DFT results

Within PBEsol, W_5 on fully CH₃-terminated Si(111) (one CH₃ on each top Si atom) (most stable structure located, not reacted with the substrate) (remark: the same calculation in r2SCAN+rVV10 missed its lab check; the intact adatom is only metastable; rests on an intact structure that is metastable against reacting with the surface) is found to have an Eb = [n E_adatom/slab − E_cluster/slab − (n − 1) E_slab]/n of 4.86 eV and a ΔE for detaching one adatom to infinite separation on the surface of 7.18 eV. Within RPBE, Mn_6 on bare CoSi₂(111) terminated by a Si-Co-Si trilayer (most stable structure located, not reacted with the substrate) (remark: the same calculation in r2SCAN+rVV10 missed its lab check; a larger cell may hold a lower, longer shape; the flat form isn't level) is found to have an Eb = [n E_adatom/slab − E_cluster/slab − (n − 1) E_slab]/n of -0.75 eV, a ΔE for detaching one adatom to infinite separation on the surface of -1.16 eV, an average binding energy per atom of the supported cluster, free-atom reference (positive = bound) of 3.18 eV and an energy required to break up into separate 4- and 2-atom clusters on the surface of -1.33 eV. Within r2SCAN+rVV10, Sb 5-mer on clean Ge(100) reconstructed p(2×2) with buckled dimers (most stable structure located, not reacted with the substrate) (remark: this method missed its lab check; may include a change of the surface itself; the intact adatom is only metastable) is found to have an Eb = [n E_adatom/slab − E_cluster/slab − (n − 1) E_slab]/n of 0.46 eV and a ΔE for detaching one adatom to infinite separation on the surface of -0.03 eV. a 3-atom Mn cluster on clean beta-phase Si₃N₄(0001) (most stable structure located, not reacted with the substrate) was studied in PBEsol (remark: the same calculation in r2SCAN+rVV10 missed its lab check; an atom lies within the surface; a cluster changed between flat and heaped in this method; the surface is metastable, as it has a lower form), where its Eb = [n E_adatom/slab − E_cluster/slab − (n − 1) E_slab]/n equals -0.41 eV, its ΔE for detaching one adatom to infinite separation on the surface equals -0.38 eV and its average binding energy per atom of the supported cluster, free-atom reference (positive = bound) equals 4.38 eV. Within PBEsol, W2 cluster adsorbed on clean GaAs(110) (minimum-energy geometry found, adsorbate–surface reaction allowed) (remark: the same calculation in r2SCAN+rVV10 missed its lab check; may include a change of the surface itself; an atom lies within the surface; it reacts with the surface, and a lower structure may well be missing) is found to have an Eb = [n E_adatom/slab − E_cluster/slab − (n − 1) E_slab]/n of 0.61 eV. a cluster of 2 bismuth atoms on hydroxylated monoclinic HfO₂(1̄11) with terminal and bridging OH densities of 2.3 and 2.3 per nm² (most stable structure located, not reacted with the substrate) was studied in HSE06+D3(BJ)//r2SCAN+rVV10 (remark: the same calculation in r2SCAN+rVV10 missed its lab check), where its Eb = [n E_adatom/slab − E_cluster/slab − (n − 1) E_slab]/n equals 1.01 eV, its ΔE for detaching one adatom to infinite separation on the surface equals 2.02 eV and its average binding energy per atom of the supported cluster, free-atom reference (positive = bound) equals 1.91 eV. Nb_2 on clean distorted-cubic TaN(100) (most stable structure located, not reacted with the substrate) was studied in PBEsol (remark: the same calculation in r2SCAN+rVV10 missed its lab check; rests on an intact structure that is metastable against reacting with the surface; a soft, vacancy-free slab, unlike the real crystal), where its Eb = [n E_adatom/slab − E_cluster/slab − (n − 1) E_slab]/n equals 1.00 eV and its ΔE for detaching one adatom to infinite separation on the surface equals 2.00 eV. Nb_3 cluster supported on a WS₂ monolayer (most stable structure located, not reacted with the substrate) was studied in PBEsol (remark: the same calculation in r2SCAN+rVV10 missed its lab check; the intact adatom is only metastable; a cluster changed between flat and heaped in this method), where its Eb = [n E_adatom/slab − E_cluster/slab − (n − 1) E_slab]/n equals 2.11 eV and its ΔE for detaching one adatom to infinite separation on the surface equals 3.45 eV. Within RPBE, zinc cluster containing 6 atoms, supported on cobalt(0001) (most stable structure located, not reacted with the substrate) (remark: the same calculation in r2SCAN+rVV10 missed its lab check; a larger cell may hold a lower, longer shape) is found to have an Eb = [n E_adatom/slab − E_cluster/slab − (n − 1) E_slab]/n of 0.11 eV, a ΔE for detaching one adatom to infinite separation on the surface of 0.23 eV, a formation energy per metal atom (reference: bulk metal) of -0.29 eV, an average binding energy per atom of the supported cluster, free-atom reference (positive = bound) of 1.03 eV, an energy required to break up into separate 4- and 2-atom clusters on the surface of 0.37 eV and an energy required to break up into separate 3- and 3-atom clusters on the surface of 0.39 eV. Within r2SCAN+rVV10, a 5-atom Ti cluster on bare rutile TiO2(110) (lowest form found, unreacted with the surface) (remark: this method missed its lab check; the intact adatom is only metastable; rests on an intact structure that is metastable against reacting with the surface; depends on the slab's thickness) is found to have an Eb = [n E_adatom/slab − E_cluster/slab − (n − 1) E_slab]/n of -0.38 eV. Within r2SCAN+rVV10, iron cluster containing 5 atoms, supported on iridium(111) (most stable structure located, not reacted with the substrate) (remark: this method missed its lab check) is found to have an Eb = [n E_adatom/slab − E_cluster/slab − (n − 1) E_slab]/n of 0.13 eV, a ΔE for detaching one adatom to infinite separation on the surface of 0.22 eV, a formation energy per metal atom (reference: bulk metal) of 0.24 eV, an average binding energy per atom of the supported cluster, free-atom reference (positive = bound) of 4.64 eV and an energy required to break up into separate 3- and 2-atom clusters on the surface of 0.43 eV. an adsorbed Ag6 cluster on an α-cristobalite SiO₂(101) slab with areal densities of 2.4 nm⁻² for OSi(CH3)3 and 2.4 nm⁻² for OH (most stable structure located, not reacted with the substrate) was studied in PBEsol (remark: the same calculation in r2SCAN+rVV10 missed its lab check; an atom lies within the surface; may include a change of the surface itself; includes the cost of raising sunken adatoms to the surface; a lower flat form between the capping groups may have been missed; a cluster changed between flat and heaped in this method; the flat form isn't level), where its Eb = [n E_adatom/slab − E_cluster/slab − (n − 1) E_slab]/n equals 1.52 eV and its ΔE for detaching one adatom to infinite separation on the surface equals 2.29 eV.